First-principles data

crystal	space group	system	method	remark	fault energy [mJ/m²]
SiC	F-43m	(110) antiphase boundary, with in-plane displacement from the ideal configuration, n-type, carrier density 2×10²⁰ cm⁻³	LDA on r²SCAN geometries	not checked against measurements	2076